Calculated properties

We ran HSE06 hybrid DFT on ZnGa2SnN4 (space group I-4) and found that its computed max. energy gap near EF is 1.953 eV and its computed E_gap (HOMO-LUMO) is 1.953 eV.

We ran HSE06 hybrid DFT on a nitrogen substitutional on oxygen (N_O) (next to 4 Gd) in Gd2Ti2O7 (space group Fd-3m, cubic) (1 out of 28) (remark: doubtful) and found that its computed max. energy gap near EF is 3.531 eV, its computed E_gap (HOMO-LUMO) is 0.000 eV, its total spin magnetic moment of the cell is 55 μB and its largest local magnetic moment (spin contribution) is 6.839 μB. In the lab, undoped Gd2Ti2O7 (cubic pyrochlore, Fd-3m) shows a band gap of 3.5 eV.

We ran RS-DDH on an antimony substitutional on selenium (Sb_Se) (next to 3 Mg and 1 Zn) in MgZn5S4Se2 (space group P3m1, trigonal) (1 out of 6) (remark: doubtful: a hybrid seldom loses a moment, so this one has probably kept a false state from its start) and found that its computed max. energy gap near EF is 0.997 eV, its computed E_gap (HOMO-LUMO) is 0.000 eV, its total spin magnetic moment of the cell is 0.000 μB and its largest local magnetic moment (spin contribution) is 0.000 μB.

We ran HSE03 on K substituting for Cs in CsAuNH3 (space group C2/c) (1 in 8) and found that its computed max. energy gap near EF is 0.772 eV and its computed E_gap (HOMO-LUMO) is 0.772 eV.

We ran HSE06 hybrid DFT on a tin substitutional on arsenic (Sn_As) (site 2 of 2) in Ga2AsSb (space group P1, triclinic) (1 out of 8) and found that its computed max. energy gap near EF is 0.548 eV and its computed E_gap (HOMO-LUMO) is 0.000 eV. Experimentally, undoped GaAs0.5Sb0.5 (alloy, F-43m) has a band gap of 0.81 eV.

When a neutral magnesium interstitial (Mg_i) in MgCd6Te7 (space group Imm2, orthorhombic) (28-atom supercell) is calculated with DD-r2SCANH+SOC, the computed max. energy gap near EF is 1.063 eV and the computed E_gap (HOMO-LUMO) is 1.063 eV.

We ran DD-RSH-CAM on Bi substituting for S (site 1 of 3) in Li2B2S5 (space group Cmcm) (1 in 30) and found that its computed max. energy gap near EF is 2.285 eV, its computed E_gap (HOMO-LUMO) is 2.285 eV, its total spin magnetic moment of the cell is 1 μB and its largest local magnetic moment (spin contribution) is 0.173 μB.

We ran DD-RSH-CAM on a neutral magnesium-on-zinc antisite defect (Mg_Zn) (site 1 of 2) in MgSn3Zn2O6 (space group Cm, monoclinic) (24-atom supercell) and found that its computed max. energy gap near EF is 4.002 eV and its computed E_gap (HOMO-LUMO) is 4.002 eV.